Within r2SCAN+rVV10, perovskite-structured SrZrO<sub>3</sub> ((110)-oriented film under 0% biaxial strain, space group P-1, pseudocubic setting with a ≤ b) (remark: this method missed its lab check; r2SCAN+rVV10 missed a lab check of how strain shifts anatase's soft mode) is found to have a soft-mode share of the ionic permittivity along b of 0.22 and a soft-mode share of the ionic permittivity along c of 0.22.
perovskite SrTiO3 with 2 Ta for Ti and 1 Sr vacancy in 8 formula units (lowest arrangement found, stress-free, space group P2, pseudocubic axes a ≤ b ≤ c) was studied in DFT (LDA) (remark: the same calculation in r2SCAN+rVV10 missed its lab check; the cell is polar, so this may be a frozen ferroelectric's response; omits the quantum motion that keeps real SrTiO3 non-polar), where its soft-mode share of the ionic permittivity along b equals 0.25.